Task: estimate the r2SCAN result for MgCdH4F8 [#22].
Answer: volume per atom 9 Å3/atom

Task: estimate the r2SCAN+rVV10 result for Sn3Si5C6Ge2 [#156].
Answer: volume per atom 15 Å3/atom